Calculated properties

Formula	Symmetry	Method	Modulus of rigidity [GPa]	Tensile modulus [GPa]
AlMgYGeO$_{6}$	C2, #5	DFT-r2SCAN	68	173
Nb$_{3}$FrO$_{6}$	R-3, #148	r2SCAN+rVV10	38	100
Al$_{3}$CuHf$_{2}$	P6$_{3}$/mmc, #194	DFT-r2SCAN	97	233
W$_{4}$NaSi$_{9}$P$_{15}$	P-3m1, #164	r2SCAN+rVV10	30	75
CaHf2TiRu4	R-3m	DFT-r2SCAN	81	208
Sr3Mg4Si4	I4/mmm	DFT-r2SCAN	39	92
InCuSrS$_{3}$	Cmcm, #63	r2SCAN+rVV10	24	63
SrLi$_{2}$O$_{2}$	P-3m1, #164	DFT-r2SCAN	54	133
InPdSb	Cmce, #64	DFT-r2SCAN	28	76
Fe$_{2}$P$_{2}$O$_{7}$	P-1, #2	r2SCAN+U	51	133
Ag$_{2}$Te	Fd-3m, #227	r2SCAN+rVV10	4	12
LiNbO2	P63/mmc	DFT-r2SCAN	111	272